According to DFT (PBE), a sheet of GeSb2Te4 has a lattice constant a of 4.266 Å, a mean distance to the nearest neighbour of 2.988 Å and a height between the outermost atoms of 11.15 Å.

At the rev-vdW-DF2 level, hexagonal WPI (P-6m2) shows a lattice constant a of 3.375 Å, a lattice constant c of 12.38 Å, a density of 9.289 g/cm³ and a mean distance to the nearest neighbour of 2.631 Å.

According to DFT (PBEsol), monoclinic In3Ga2ScN6 (Cm) has a lattice constant a of 12.54 Å, a lattice constant b of 3.393 Å, a lattice constant c of 8.044 Å, a density of 6.144 g/cm³, a mean distance to the nearest neighbour of 2.028 Å and a β of the conventional cell of 104.5 °.

According to PBE+D3(BJ), MgSnO2 (P4mm) (at 2 GPa) has a lattice constant a of 3.917 Å, a lattice constant c of 12.50 Å, a density of 4.544 g/cm³, a mean distance to the nearest neighbour of 2.093 Å, a shortest distance from Sn to its first shell of neighbours of 2.240 Å and a longest distance from Sn to its first shell of neighbours of 2.271 Å.